Crystal; Space group; Case; Functional; Remark; Result
OH-terminated α-cristobalite SiO2(101) with 4.9 single Si-OH groups per nm²; -; gain peak (mostly the antisymmetric deformation of CH3 bonded to C) in the infrared difference spectrum (after less before, reacting groups only, field normal to the surface, 20 cm-1 line width) of the step O-H* + Si(nPr)(OMe)3 → O-Si(nPr)(OMe)2* + MeOH, 1.6 nm² cell; r²SCAN+rVV10; "not checked against measurements; the product may have lower forms"; gain in integrated IR intensity per cell, taken as that of one line of matching height 16 km/mol
CdPd5As; P4/mmm, no. 123; r2SCAN structure; LAK; -; "Sharvin conductance per unit area through the (001) plane 0.517 ×10¹⁵ S/m²; Sharvin conductance per unit area through the (100) plane 0.427 ×10¹⁵ S/m²; Sharvin conductance per unit area through the (110) plane 0.470 ×10¹⁵ S/m²; Sharvin conductance per unit area through the (101) plane 0.481 ×10¹⁵ S/m²; Sharvin conductance per unit area through the (111) plane 0.487 ×10¹⁵ S/m²"
S-doped InP (F-43m, 6.1×10²⁰ cm⁻³, 3.12% of P sites substituted); -; periodic array of neutral dopants, at the undoped r2SCAN+rVV10 lattice, no spin-orbit coupling; TASK on r²SCAN geometries; not checked against measurements; "band velocity at the Fermi surface normalized to the undoped band's (corrected for the dopant array's band folding) 1.03; retained spectral weight (unfolded band, Fermi surface) 96 %; sulfur admixture in the band at the Fermi energy 2.0 %; host band weight on the substitution site before doping (at the Fermi surface) 1.4 %"
non-crystalline RuO2 skin on Ru(0001) carrying 3.8 OH groups per nm² (native oxide of ruthenium, modelled); -; full inhibitor layer of (dimethylamino)trimethylsilane (bound by SiMe3(NMe2) + H* → SiC3H9* + C2H7N), 1.57 nm² cell, 2.5 molecules per nm²; r²SCAN+rVV10; "this method missed its lab check on layers' densities and losses; one patch of a glass that a learned potential made"; "mean reaction energy per molecule -0.93 eV; reaction energy for refilling the vacancy left by the most weakly bound molecule -0.50 eV"
amorphous indium gallium zinc oxide with an atomic ratio of In:Ga:Zn = 4:2:3; -; "O atom (bonded to 2 In and 2 Zn; 2.87 Å from the defect) at an O vacancy (charge +2; the missing O was bonded to 2 In, 1 Ga and 1 Zn; nearest metals Ga at 2.0 Å, In at 2.1 Å, In at 2.5 Å, Zn at 2.6 Å and Zn at 3.2 Å)"; HSE06 on r²SCAN geometries; "such values missed their lab check; a learned potential made the glass"; oxygen-17 quadrupolar coupling C_Q -2.38 MHz
zinc-blende InP; F-43m; C on In's site, charge +1, no free-carrier scattering, 1e20 defects/cm³; PBEsol (partly with r²SCAN force constants) + T-matrix and Boltzmann transport; "the same calculation in r2SCAN missed its lab check on dopants that give free carriers; the defect's scattering is probably a little low"; "reduction in lattice thermal conductivity at 300 K 58 %; extra thermal resistivity at T = 300 K 27 m K/kW"
one Ca atom on freestanding graphene with a single C vacancy surrounded by 3 substitutional N atoms in place of its rim atoms; -; -; HSE06+rVV10 on r²SCAN+rVV10 geometries; the same calculation in r2SCAN+rVV10 missed its lab check; "adsorption energy at the most stable site, relative to the isolated atom (positive = bound) 4.92 eV; penetration transition-state energy vs. free atom 0.79 eV; energy relative to an adatom on the pristine sheet at its deepest site -4.01 eV; transition-state energy for passing through the sheet, relative to an adatom on the pristine sheet 1.69 eV"
monoclinic ZrO2(-111) hydroxylated to 4.5 bridged OH groups/nm²; -; "surface Zr atom (bonded to 6 O, and to O of the adsorbate; 1.6 Å below the adsorbate-free surface's top heavy atom; one of 2 alike) beside intact adsorbed hexafluoroacetylacetone (enol), coverage 0.75 per nm²"; r²SCAN ΔSCF on r²SCAN+rVV10 geometries; "its lab check passed, but had no case like this; its calibration, in a metal, may not carry over; at best metastable, as a reacted form is lower; a bond of the surface opens; less sure for a transition metal in a compound"; binding energy E_b of the zirconium 3d5/2 level with respect to the vacuum level of the surface without adsorbates (calibrated to one measured line) 185.91 eV
dissociation of adsorbed CH2CHO into adsorbed CH2CO and H on Cu(111); -; -; RPBE//rev-vdW-DF2; -; forward activation barrier from the adsorbed reactant 0.88 eV
Ru(0001) with no preadsorbed species; -; band of the scissor of CH2 bonded to C and S (one mode per cell) at the reacting site after the step EtSH → SEt* + H* (EtSH dissociates at a bond to H), 1.0 nm² cell; r²SCAN+rVV10; "such values missed their lab check in r2SCAN+rVV10; the product may have lower forms"; harm. freq. 1439 1/cm
the aqueous equilibrium [Hf(OH)2(H2O)6]²⁺ + HSO4⁻ + H⁺ ⇌ [Hf(SO4)(H2O)7]²⁺ + H2O; -; ligand, in any protonation state: sulfate; ωB97M-V/C-PCM//B3LYP-D4 with no outer waters and a literature proton hydration energy; not checked against measurements, and ωB97M-V/SMD's mean absolute error on binding constants is 8.1 log units; base-10 logarithm of the equilibrium constant at 25 °C -1.3
OH-terminated GaN(0001) with H2O replacing OH on one in four of the top Ga atoms; -; "Cl atom (in ClMoO2; bonded to Mo; accepting an H bond from O) of the adsorbed product of the step O-H* + MoO2Cl2 → O-MoO2Cl* + HCl, coverage 0.95 per nm²"; r²SCAN+rVV10; "the slab has an unscreened polarization field; the surface is metastable, as it has a lower form; the product may have lower forms"; "internuclear distance of the chlorine-molybdenum bond 2.41 angstrom; H···A contact length of the accepted hydrogen bond (D = O) 2.38 angstrom; perpendicular height above the outermost heavy atom of the adsorbate-free substrate 2.3 angstrom"
tungsten silicide; I4/mmm, no. 139; C11b structure, in biaxial tension in (110), equal strains in the plane, free along its normal; DFT-PBEsol; -; "true stress averaged over the two in-plane directions at ε_biax = 0.8% 4.59 GPa; true stress averaged over the two in-plane directions at ε_biax = 2% 10.7 GPa; true stress averaged over the two in-plane directions at ε_biax = 4% 18.9 GPa; true stress averaged over the two in-plane directions at ε_biax = 6% 25.2 GPa; true stress averaged over the two in-plane directions at ε_biax = 8% 29.9 GPa"
a-InGaZnO4 at a low density of 4.75 g/cm³; -; "O atom (bonded to 1 In and 2 Ga; 3.31 Å from the defect) at an O vacancy (charge 0; the missing O was bonded to 2 In and 1 Ga; nearest metals In at 1.5 Å, Ga at 1.9 Å, Zn at 3.0 Å, In at 3.1 Å and Ga at 3.4 Å)"; DFT-r2SCAN; "not checked against measurements; a learned potential made the glass; includes a lasting rearrangement of the glass; with the core hole its sign may differ"; "initial-state ΔBE(O 1s) vs. the O mean in the defect-free film -0.28 eV; initial-state oxygen 1s core-electron binding energy minus that of the same atom without the defect -0.43 eV"
H-terminated Si0.75Ge0.25(001)-(2×1) apart from the reaction site, pseudomorphically strained to Si (−1.0%); -; "reaction Si2H6(g) → SiH3* + SiH3* (dissociative adsorption; SiH3 goes to the Si atom and SiH3 to the Ge atom) at the two atoms of one dimer (bare Si and bare Ge), 2.36 nm² cell"; transition-state theory on ωB97M-V//r²SCAN+rVV10; "r2SCAN+rVV10 missed its lab check on barriers; one random arrangement of the alloy"; "base-10 logarithm of the rate constant (s⁻¹) at 800 °C, with the adsorbed state as the initial state 8.8; base-10 logarithm of the rate constant (s⁻¹) at 1000 °C, with the adsorbed state as the initial state 9.4"
rutile tin(IV) oxide; -; hafnium atom occupying a tin lattice site, in its lowest form at each charge; DFT-r2SCAN; not checked against measurements; "relaxation volume ΔV_rel of the 0 charge state 1.7 Å^3; formation energy sensitivity to equibiaxial tensile strain in the (001) plane for the defect with charge 0, ∂E_form/∂ε -25 meV/%; ∂E_form/∂ε for [100] uniaxial loading with free lateral relaxation, tensile strain positive, charge 0 -5 meV/%"
β-trisilicon tetranitride; -; silver atom occupying a silicon lattice site, charge -3, atom: Si with 4 N at 1.62 to 1.77 Å, 3.0 Å from the defect; DFT-r2SCAN; -; "net Bader charge on Si in the ground state 3.08 e; Bader charge difference Δq of Si (defective minus pristine crystal) 0.00 e"
the reaction CF3C(O)CO* → CC(CF3)O* + O* on Rh(211); -; -; rev-vdW-DF2; this method missed its lab check; forward activation barrier from the adsorbed reactant 0.70 eV
*Al(CH2CHCH2) → *Al + *CH2CHCH2 on IrAl(110), Al/Ir-terminated; -; -; harmonic transition-state theory on r²SCAN+rVV10//rev-vdW-DF2; the same calculation in rev-vdW-DF2 missed its lab check on barriers; "log10(k_f/s⁻¹) at 200 °C 5.3; log10(k_f/s⁻¹) at 300 °C 6.6; log10(k_f/s⁻¹) at 400 °C 7.5; log10(k_rev/s⁻¹) at 300 °C, per site at unit coverages 5.2"
4H-SiC; P63mc; interstitial Zn, 4H polytype, charge +2; DFT-HSE06; -; "d_Zn–C (4 nearest C) 1.94 angstrom; harmonic zinc–carbon stretch constant for the 4 closest carbon atoms 11.6 eV/Å²; d_Zn–Si (6 nearest Si) 2.34 angstrom; harmonic zinc–silicon stretch constant for the 6 closest silicon atoms 8.1 eV/Å²"
elemental silicon; -; boron interstitial defect; DFT-HSE06; "a lower state may be missing; the guest may have taken a host atom's site; this method missed its lab check"; "transition level (+/−) above E_v 0.92 eV; transition level (+/−) below E_c 0.22 eV"
CN-covered Si-terminated NbSi2(10-12); -; 1.53 nm² cell; rev-vdW-DF2; lies above a mixture of thinner and denser layers in rev-vdW-DF2; "Φ at 7.8 adsorbates per nm² 6.07 eV; mean net charge per adsorbate from Bader analysis, coverage 7.8 per nm² -1.48 e"
a-C:H (36% H) containing one added Cu atom; -; charge -1, Fermi level at mid-gap, mean over cells' lowest sites; DFT-r2SCAN; "not checked against measurements; the glass is a bond-switching model; the glass settled further in some cells"; "E_sol (ref. bulk Cu) 2.68 eV; solution energy with a gas-phase Cu atom as reference -1.21 eV"
wurtzite AlN with Gd on 25% of the cation sites; -; stress-free, one quasi-random Al36Gd12N48 cell; DFT (LDA); the same calculation in r2SCAN+rVV10 missed its lab check; "optical dielectric constant normal to the c-axis 5.58; electronic contribution-only relative permittivity ε_∞,33, 3 ∥ c 5.65"
clean Ge(001)-(2×1); -; reaction Si3H8(g) → SiH(SiH3)2* + H* (dissociative adsorption) at the two atoms of one dimer (bare Ge and bare Ge), 2.56 nm² cell; rev-vdW-DF2//r²SCAN+rVV10; not checked against measurements; "E_ads before reaction (negative = bound) -0.63 eV; reaction energy relative to the separated reactants -1.65 eV"
pair of neutral Os and Pt atoms in vacuum; -; lowest electronic state found, relative to the separate atoms; scalar-relativistic CCSD(T); not checked against measurements; "interaction potential at an internuclear distance of 0.45 Å 7774.8 eV; interaction potential at an internuclear distance of 0.5 Å 5432.0 eV; interaction potential at an internuclear distance of 1 Å 312.1 eV"
anatase (TiO2)_8 containing 5 substitutional Ge at Ti positions; -; one quasi-random cell, stress-free, space group P2, the ideal anatase cell's axes a ≤ b; DFT (LDA); "not checked against measurements; includes local shifts around the defects"; "average Ti polar off-centering along a 0.002 angstrom; b component of the average Ti polar displacement 0.002 angstrom; c component of the average Ti polar displacement 0.000 angstrom; point-charge polarization with formal ionic charges 0.0 μC/cm²"
dissociative ionization of gaseous IF4 into IF3 + F⁺ + 2 e⁻ by electron impact; -; -; PBE0-D3(BJ)//ωB97X-D3(BJ); not checked against measurements; thermochemical threshold at 0 K 19.37 eV
Si3Ge (P-4m2) with As on 2.08% of the Si sites (7.5×10²⁰ cm⁻³); -; ordered alloy, periodic array of neutral dopants, site beside 2 Si and 2 Ge, at the undoped r2SCAN lattice, site symmetry mm2, no spin-orbit coupling; TASK on r²SCAN geometries; "not checked against measurements; another form is close in energy, and other methods may prefer it"; "energy of the conduction valley at 0.33 of the way from Γ to Z relative to the band edge (undoped host) 0.254 eV; change on doping in the energy of the conduction valley at 0.33 of the way from Γ to Z relative to the band edge -0.017 eV"
amorphous indium gallium zinc oxide with an atomic ratio of In:Ga:Zn = 2:1:2; -; O atom (bonded to 1 In and 2 Ga at 1.86 to 2.15 Å), defect-free, quenched sample 1; r²SCAN with semicore states; "such values missed their lab check; a learned potential made the glass"; oxygen-17 quadrupolar coupling C_Q 3.92 MHz
titanium disilicide; Fddd, no. 70; off-center Cl_Ti, with a the shortest axis and c the longest; RPBE; not checked against measurements; "relative formation energy of Cl (most stable site = 0) under extreme Ti-rich conditions, at which a native defect forms at no energy cost 4.76 eV; relative formation energy of Cl (most stable site = 0) under extreme Si-rich conditions, at which a native defect forms at no energy cost 0.00 eV; ΔE_f relative to the most stable Cl site (midpoint chemical potentials) 2.24 eV"
180° ferroelectric domain wall lying in the (10-10) plane of wurtzite AlN; -; the zigzag inversion boundary IDB*, at +5% biaxial strain across the polar axis; r²SCAN+rVV10; "not checked against measurements; small changes of the gap are unreliable"; "computed bandgap (of a single domain, on the supercell's k-mesh) 3.86 eV; computed bandgap (with the walls, on the supercell's k-mesh) 3.77 eV; VBM shift relative to a single domain 0.06 eV; ΔE_c relative to a single domain -0.03 eV"